Computed values

DFT (r2SCAN) run on Ti2MnCoPt2Al2 (P-4m2, No. 115) finished: logarithmic volume derivative of the magnetic moment = 1.76, bulk modulus (K) = 194 GPa
DFT (r2SCAN) run on ordered Hf0.5Zr0.5O2 (P2_1/c, No. 14) finished: n-type DOS effective mass = 1.9 m0, effective density of states in the conduction band at room temperature = 6.4e+19 cm⁻³, energy separation between the two lowest conduction bands = 0.00 eV, effective mass of a hole (m*h) = 2.0 m0, mh* (DOS) = 2.0 m0, effective valence band density of states (300 K) = 7.1e+19 cm⁻³